First-principles data

MgBi [#164] by r2SCAN+rVV10 → shear modulus 5 GPa, Young's modulus 14 GPa
PdPtCuZn [I4/mmm] by r2SCAN+rVV10 → shear modulus 61.4 GPa, Young's modulus 167 GPa
LiMn₂VO₆ [#146] by r2SCAN+rVV10 → magnetic moment 0.8 μB per atom
K₂PdBr₅ [#124] by HSE06 hybrid DFT → computed band gap 0.9 eV
Sr₆Fe₂O₉ [#65] by r2SCAN+U → volume 15 Å³ per atom
NiRh [I41/amd] by DFT (PBE) → largest atomic moment 0.88 μB, magnetisation 0.73 T
CaAl₂Si₂O₈ [#165] by DD-r2SCANH → computed band gap 9.1 eV
ZnIn₂Br₄ [#4] by DFT (PBE) → formation energy -0.8 eV per atom
SrHgPb [#156] by r2SCAN meta-GGA → magnetic moment 0.0 μB per atom
Ti₄CN₃ [#139] by r2SCAN meta-GGA → volume 10 Å³ per atom
Ba(N₃)₂ [#11] by r2SCAN meta-GGA → density 3.23 g/cm³, cohesive energy 4.63 eV/atom; vs measured: density 3.22 g/cm³
NaAlH4 [I41/a] by HSE06 hybrid DFT → computed least direct gap 5.97 eV, density 1.31 g/cm³; vs measured: density 1.28 g/cm³ (tetragonal)